{"compound": "N vacancy with added H and F near the interface of Al2O3 on GaN(0001)", "system": "at a depth of 1.5 Å in GaN, measured from interface 1 between its Ga face (0001) and Al₂O₃", "method": "HISS", "remark": "one site in one model; the defect moves or rebonds away from this site; includes a wider rearrangement of the stack; a lower state of another sort isn't counted; its depth differs with its charge; not checked against measurements", "binding energy (positive if bound) relative to a free H atom and a free F atom (charge +3 before and after) [eV]": 6.63, "binding energy (positive if bound) relative to a free H atom and a free F atom (Fermi level at the VBM of GaN) [eV]": 6.63}
{"compound": "O vacancy with added H and F near the interface of amorphous Al2O3 on β-Ga2O3(-201)", "system": "1.1 Å inside β-phase Ga₂O₃ from interface #1", "method": "HISS", "remark": "one site in one model; its depth differs with its charge; not checked against measurements", "binding energy (positive if bound) relative to a free H atom and a free F atom (charge +2 before and after) [eV]": 8.68, "binding energy (positive if bound) relative to a free H atom and a free F atom (Fermi level at the VBM of β-Ga2O3) [eV]": 8.68, "binding energy (positive if bound) relative to a free H atom and a free F atom (Fermi level at mid-gap of β-Ga2O3) [eV]": 8.68, "binding energy (positive if bound) relative to a free H atom and a free F atom (Fermi level at the CBM of β-Ga2O3) [eV]": 4.22}